First-principles data

Crystal & Symmetry & Theory & Result \\
\hline
BaZnInGa$_{2}$ & Imm2 & DFT (r2SCAN) & mean atoms-in-molecules (AIM) charge on Ba 1.21 e; mean atoms-in-molecules (AIM) charge on Zn -0.29 e; mean atoms-in-molecules (AIM) charge on In -0.14 e; mean atoms-in-molecules (AIM) charge on Ga -0.39 e \\
CeNi$_{9}$Ge$_{4}$ & I4/mcm & DFT (r2SCAN) & mean atoms-in-molecules (AIM) charge on Ce 1.61 e; mean atoms-in-molecules (AIM) charge on Ni -0.18 e; mean atoms-in-molecules (AIM) charge on Ge 0.00 e \\
La$_{2}$Pt$_{5}$Ga$_{4}$ & Fmmm & DFT (r2SCAN) & mean atoms-in-molecules (AIM) charge on La 1.68 e; mean atoms-in-molecules (AIM) charge on Pt -1.04 e; mean atoms-in-molecules (AIM) charge on Ga 0.46 e \\
TiCo$_{2}$Ni$_{6}$ & C2/m & DFT (r2SCAN) & mean atoms-in-molecules (AIM) charge on Ti 1.42 e; mean atoms-in-molecules (AIM) charge on Co -0.03 e; mean atoms-in-molecules (AIM) charge on Ni -0.23 e \\